We ran HISS on an O vacancy with 2 H atoms added near the interface between amorphous SiO2 and β-Ga2O3(-201) (interface 1, 1.0 Å deep in β-Ga2O3) (remark: one site in one model; the passivant doesn't stay bonded at the defect; its depth differs with its charge; the same calculation in HSE06 missed its lab check) and found that its transition level above valence band of β-Ga2O3 (+2/0) is 4.31 eV.
We ran TASK on Sn on Ga's site with added H near the interface of amorphous Al2O3 on β-Ga2O3(-201) (interface 1, 0.5 Å deep in β-Ga2O3) (remark: one site in one model; includes a wider rearrangement of the stack; the same calculation in HSE06 missed its lab check) and found that its transition level above valence band of β-Ga2O3 (+2/0) is 2.53 eV.